First-principles data

Q: What does DFT (r2SCAN) give for Y₄ScSe₄(110) surface (I4/m) (6.2 Å thick)?
A: The calculated band gap is 0.0 eV.

Q: What does DFT-PBEsol give for a nanosheet of InGaTe₂ (remark: doubtful)?
A: The electron affinity is 4.0 eV.